Computed values

Q: What does HISS give for intermetallic Zn₃Al₃Ga₂ [#166] (remark: doubtful: it relaxed to a cell whose proportions differ from the given one's by over 8%)?
A: The bulk modulus is 78 GPa.

Q: What does HSE06 give for La₈Sb₅S₃ [#166]?
A: The bulk modulus is 64 GPa.

Q: What does PBEsol give for Pb₂CdSeTe₂ [#12]?
A: The bulk modulus is 42 GPa.

Q: What does PET-MAD-S 1.6 (machine-learned potential) give for Hf2Zr3BN4 [C2/m]?
A: The bulk modulus is 212 GPa.

Q: What does MACE-MPA-0 (machine-learned potential) give for intermetallic Fe₄Ni₅ [#139]?
A: The bulk modulus is 181 GPa.

Q: What does PET-OMat-S (machine-learned potential) give for intermetallic MoCo₅Pt₆ [#71]?
A: The bulk modulus is 181 GPa.

Task: estimate the PET-OMat-S (machine-learned potential) result for intermetallic Ta₅Nb₃Ru [#44].
Answer: bulk modulus 197 GPa

Q: What does PET-OMat-S (machine-learned potential) give for Ag₂TeSeS [#8]?
A: The bulk modulus is 22 GPa.